Calculated properties

| compound | symmetry | system | functional | remark | result |
|---|---|---|---|---|---|
| Pb3SnSe4(0 1 0) surface | C2/m | 8.6 Å thick | DFT (r2SCAN) | - | ionization potential 4.6 eV |
| Ta3W4Mo2(0001) surface | P-3m1 | 16.5 Å thick | SCAN+rVV10 | doubtful: it includes the strain energy of another functional's geometry | specific surface energy 3.7 J/m² |
| TlNbOBr4 | C2 | - | r2SCAN+rVV10 | - | m_e* 0.93 m0 |
| CaCu8As4(1 0 1) surface | I4/m | 3.6 Å thick | DFT (r2SCAN) | - | average nearest-neighbor distance 2.350 Å; vertical distance between the film's topmost and bottommost nuclei 2.994 Å; shortest interatomic distance 2.232 Å |
| Rb2NaMnO4(0 1 0) surface | P21/m | 14.9 Å thick | DFT (PBEsol) | - | largest local magnetic moment (spin contribution) 1.447 μ_B |
| In3AsS2 | Immm | neutral vacancy on the sulfur sublattice (V(S)), 30-atom host supercell | DFT (PBEsol) | - | density of states within about 0.4 eV of the Fermi energy 0.287 states/eV per atom |
| Pb3Sn2SSe4 | I4/mmm | (100) surface, 8.5 Å film | hybrid DFT (HSE06) | - | electron affinity 3.4 eV |
| SrBi2HfS5O | P1 | - | DFT (r2SCAN) | - | mean shortest distance from S to any other atom 2.557 Å |
| Ir4Co | - | (0001) film, about 11 Å thick ({111} on the underlying cubic axes), with Ru for the outermost Ir | DFT (PBEsol) | - | density of states within about 0.2 eV of the Fermi energy 1.343 states/eV per atom; spin polarisation of the electronic states near the Fermi level -6.25 %; largest local magnetic moment (spin contribution) 1.494 μ_B |
| MoWCo4Ni2 | Cmmm | - | hybrid DFT (HSE06) | - | incompressibility 294 GPa |
| Zr2Sn(10-10) surface | P63/mmc | 8.7 Å thick | DFT (r2SCAN) | - | average nearest-neighbor distance 2.909 Å; vertical distance between the film's topmost and bottommost nuclei 7.531 Å; shortest interatomic distance 2.870 Å |
| Zr2Rh3Si | R-3m | neutral nitrogen interstitial (N(i)), 24-atom host supercell | WC | - | density of states within about 0.4 eV of the Fermi energy 0.605 states/eV per atom |
| KFeMo2O8 | P-3 | neutral Mo vacancy, 36-atom cell | hybrid DFT (HSE06) | doubtful: two programs disagree under PBEsol | calculated largest energy gap near the Fermi level 2.647 eV; total spin moment m_s of the cell 15 μ_B |
| Mn2Rh3Sb | P-3m1 | (10-10) surface, 7.5 Å film | PBEsol+DMFT | - | largest persistent d-electron local moment in the paramagnet 4.150 μ_B; maximum instantaneous local moment of a d shell 4.221 μ_B |
| HfVO4(0 0 1) surface | P21/c | 4.9 Å thick | hybrid DFT (HSE06) | - | calculated bandgap energy 2.9 eV |
| TaIr7 | Fm-3m | neutral tantalum antisite on the iridium site (Ta(Ir)) (next to 12 Ir), tantalum-rich, 32 atoms/cell | OFR2 | doubtful: it includes the strain energy of another functional's geometry | defect formation enthalpy ΔH_f -2.9 eV |
| ZrTiGe4O12 | C2 | neutral lithium interstitial (Li(i)), 36-atom cell, μ_i = μ_i(pure element) | SCAN+rVV10 | doubtful: it includes the strain energy of another functional's geometry | defect formation enthalpy ΔH_f -1.9 eV |
| TiSi | Cmcm | neutral O interstitial, 24-atom cell, Ti-rich | DFT (r2SCAN) | - | defect formation enthalpy ΔH_f -1.4 eV |
| WNiIrCo | Ama2 | - | DFT (r2SCAN) | doubtful | average volume per atom 13 Å³/atom |
| Cd2Zn3SSe4 | R3m | magnesium on the cadmium site (Mg(Cd)) (next to 3 S and 1 Se), 1/8 substitution | DFT-LDA | doubtful: it includes the strain energy of another functional's geometry | substitution energy E_sub -1.5 eV |
| CoNi4Si10 | C2/m | neutral cobalt antisite on the silicon site (Co(Si)) (site 1 of 5), 45-atom cell, μ_i = μ_i(pure element) | DFT (PBEsol) | - | defect formation enthalpy ΔH_f 0.1 eV |
| V2MoGe2 | P4/mbm | - | DFT (PBEsol) | - | density of states within about 0.4 eV of the Fermi energy 0.912 states/eV per atom; shear modulus (VRH average) 91.66 GPa; Young's modulus E in the Hill approximation 237.8 GPa; C11 312.7 GPa; C12 179.4 GPa; C13 138.2 GPa |
| Sc6Ag5Sn | - | (001) thin film, around 7 Å thick, {110} surface in the parent cubic setting, substitutional Mg on the outermost Ag sites | DFT (PBEsol) | - | density of states within about 0.2 eV of the Fermi energy 1.466 states/eV per atom |
| SrTlSCl | R3m | neutral vacancy on the chlorine sublattice (V(Cl)), 28-atom host supercell | hybrid DFT (HSE06) | - | total spin moment m_s of the cell 1 μ_B; largest local magnetic moment (spin contribution) 0.027 μ_B |